Simulation summary

the reactant complex of the gas-phase abstraction Al(CH3)2Cl + OH → Al(CH2)(CH3)Cl + H2O, doublet
functional: ωB97X-D3(BJ)
entropy at 298 K and 1 bar relative to the separated reactants: -123.0 J/(mol K)
Al-O distance (additional bond between the two reactants): 1.71 Å
Al-O Mayer bond order (additional bond between the two reactants): 1.20
total Hirshfeld charge on the first reactant's atoms: 0.25 e
net spin population on the first reactant's atoms: 0.97

a-HfO2 and a-SiO2 between two TiN(001) electrodes (+1.7 O/nm²), O atom (bonded to 3 Hf at 2.06 to 2.15 Å; 3.6 Å from the defect's centre; 4.5 Å into the amorphous HfO2 from the electrode's outer plane) at Ti on Hf's site (2.1 Å into the amorphous HfO2 from the electrode's outer plane) in a stack
functional: LAK ΔSCF on r²SCAN geometries
remark: atoms' shifts narrowly missed their lab check; one small model of the interface; includes a wider rearrangement of the stack; the shift's zero is unsure by a few tenths of an eV
core-level O 1s binding-energy shift (relative to the mean line 3 to 5.5 Å from the metal in the amorphous HfO2 without the defect): -0.19 eV